Simulation summary

Within rVV10, orthorhombic copper(II) metasilicate (Pmma) (-1% equibiaxial strain in (001)) (remark: not the ground state) is found to have a lowest optical phonon at the zone centre (negative if imaginary) of 49.95 cm⁻¹.
Ba2N (P4/nmm) (on the lattice of Ba2O) was studied in PBEsol, where its lowest optical phonon at the zone centre (negative if imaginary) equals 24.25 cm⁻¹.
Within PET-OMAD-S (machine-learned potential), cubic ZnPd$_{3}$ (Pm$\bar{3}$m) (+1.5% equibiaxial strain in (001)) is found to have a lowest optical phonon at the zone centre (negative if imaginary) of 126.4 cm⁻¹.
Within PET-MAD-S 1.6 (machine-learned potential), triclinic ZnAu$_{2}$GeTe$_{2}$Se$_{2}$ (P1) is found to have a lowest optical phonon at the zone centre (negative if imaginary) of 33.75 cm⁻¹.
monoclinic GeSiC (Cm) was studied in PBEsol, where its lowest optical phonon at the zone centre (negative if imaginary) equals 109.8 cm⁻¹.
TiCr5 (C2/m) (-1.6% biaxial strain in the (010) plane) was studied in HSE06, where its lowest optical phonon at the zone centre (negative if imaginary) equals 208.1 cm⁻¹.
Within PBEsol, hexagonal sodium hydride (P6$_{3}$/mmc) is found to have a lowest optical phonon at the zone centre (negative if imaginary) of 111.8 cm⁻¹, a mean electronic relative permittivity of 3.259, a long-wavelength refractive index (mean over directions) of 1.805 and a birefringence (extraordinary less ordinary index) of -0.021. Measurements on NaH (Fm-3m) find a refractive index of 1.47 (at 589 nm, 298 K).
trigonal Zr$_{3}$S$_{4}$Te$_{2}$ (P$\bar{3}$m1) (at 6 GPa) was studied in r²SCAN+rVV10, where its lowest optical phonon at the zone centre (negative if imaginary) equals 33.66 cm⁻¹.
cubic TlCu$_{4}$Mg (F$\bar{4}$3m) was studied in SG4, where its lowest optical phonon at the zone centre (negative if imaginary) equals 90.70 cm⁻¹.
tetragonal Al$_{4}$Ru$_{5}$Ti (P4/mmm) was studied in PET-MAD-S 1.6 (machine-learned potential), where its lowest optical phonon at the zone centre (negative if imaginary) equals 74.93 cm⁻¹.
cubic GaCuNiRh (F$\bar{4}$3m) was studied in PBEsol, where its lowest optical phonon at the zone centre (negative if imaginary) equals 184.6 cm⁻¹.
Y2AlInO6 (Cm) (-3% biaxial strain in the (100) plane, other dimensions held) was studied in PET-MAD-S 1.6 (machine-learned potential), where its lowest optical phonon at the zone centre (negative if imaginary) equals 89.96 cm⁻¹.
Within HSE06, monoclinic CdZn$_{3}$Pb$_{2}$O$_{6}$ (C2) is found to have a lowest optical phonon at the zone centre (negative if imaginary) of -183.1 cm⁻¹.
Within AM05, MgRh2AgB (P4/mmm) is found to have a lowest optical phonon at the zone centre (negative if imaginary) of 81.37 cm⁻¹.
Within r2SCAN, rhombohedral W$_{5}$Mo$_{2}$ (R$\bar{3}$m) is found to have a lowest optical phonon at the zone centre (negative if imaginary) of 144.8 cm⁻¹.
orthorhombic BeCdSSe (Pmn2$_{1}$) (+2.4% equibiaxial strain in (001)) was studied in PBEsol, where its lowest optical phonon at the zone centre (negative if imaginary) equals 47.81 cm⁻¹, its mean electronic relative permittivity equals 6.336 and its long-wavelength refractive index (mean over directions) equals 2.517.
Within r2SCAN, orthorhombic Al$_{2}$In$_{2}$P$_{3}$As (Pmm2) is found to have a lowest optical phonon at the zone centre (negative if imaginary) of 59.05 cm⁻¹, a mean lattice thermal conductivity at 300 K of 24.05 W/(m K) and a mean lattice thermal conductivity at 300 K with a single isotope of each element of 24.11 W/(m K).
Within PET-OMAD-S (machine-learned potential), Ti2NbN3 (I4/mmm) is found to have a lowest optical phonon at the zone centre (negative if imaginary) of -113.6 cm⁻¹.
Within rigid-ion Morse (force field), rhombohedral NiBa$_{3}$O$_{4}$ (R$\bar{3}$c) (ε_[11$\bar{2}$0] = -2.4%, uniaxial) is found to have a lowest optical phonon at the zone centre (negative if imaginary) of 34.53 cm⁻¹.
Within PBEsol, tetragonal Mg$_{4}$NaSb$_{3}$ (P4/mmm) (at 2 GPa) (remark: doubtful: two programs disagree under PBEsol) is found to have a lowest optical phonon at the zone centre (negative if imaginary) of -42.61 cm⁻¹.
Cu3Ti-type SnCu$_{3}$ (-2.4% equibiaxial strain in (010)) was studied in PBEsol, where its lowest optical phonon at the zone centre (negative if imaginary) equals 97.05 cm⁻¹.
orthorhombic HfKF$_{5}$ (Immm) was studied in r²SCAN+D3(BJ)-ATM, where its lowest optical phonon at the zone centre (negative if imaginary) equals 22.40 cm⁻¹, its mean electronic relative permittivity equals 1.857 and its long-wavelength refractive index (mean over directions) equals 1.363.
orthorhombic Al$_{3}$Ir$_{3}$TiHf$_{2}$Mg$_{3}$ (Imm2) (+0.75% equibiaxial strain in (001)) was studied in r2SCAN, where its lowest optical phonon at the zone centre (negative if imaginary) equals 80.87 cm⁻¹, its mean electronic relative permittivity equals 17.38 and its long-wavelength refractive index (mean over directions) equals 4.168.
cubic PdY$_{3}$Ba (Pm$\bar{3}$m) was studied in AM05, where its lowest optical phonon at the zone centre (negative if imaginary) equals 25.28 cm⁻¹.
Within PBEsol, cubic lanthanum iron oxide (remark: doubtful) is found to have a lowest optical phonon at the zone centre (negative if imaginary) of 113.3 cm⁻¹.
MgHgZn2Te4 (R3m) was studied in r2SCAN, where its lowest optical phonon at the zone centre (negative if imaginary) equals 22.79 cm⁻¹ and its lattice thermal conductivity across the c axis at 300 K equals 2.813 W/(m K).
Within PBEsol, monoclinic In$_{2}$GaAsBi$_{2}$ (Cm) is found to have a lowest optical phonon at the zone centre (negative if imaginary) of 26.45 cm⁻¹.
Within PBEsol, monoclinic Sn$_{2}$CdPbSe$_{4}$ (C2/m) (-1.5% equibiaxial strain in (010)) is found to have a lowest optical phonon at the zone centre (negative if imaginary) of 50.80 cm⁻¹.
rhombohedral Lu$_{4}$Ba$_{3}$O$_{9}$ (R32) was studied in PBEsol, where its lowest optical phonon at the zone centre (negative if imaginary) equals 17.60 cm⁻¹, its mean electronic relative permittivity equals 4.420, its long-wavelength refractive index (mean over directions) equals 2.102 and its birefringence (extraordinary less ordinary index) equals 0.048.
rhombohedral ZnIr$_{3}$Y$_{2}$ (R$\bar{3}$m) was studied in MACE-MPA-0 (machine-learned potential), where its lowest optical phonon at the zone centre (negative if imaginary) equals 67.80 cm⁻¹.
hexagonal Ir$_{3}$BaB$_{2}$ (P6/mmm) was studied in PBEsol, where its lowest optical phonon at the zone centre (negative if imaginary) equals 91.80 cm⁻¹.
Within HSE06, orthorhombic GaFe$_{3}$ (Immm) (ε_[010] = +2%, uniaxial) is found to have a lowest optical phonon at the zone centre (negative if imaginary) of 119.5 cm⁻¹.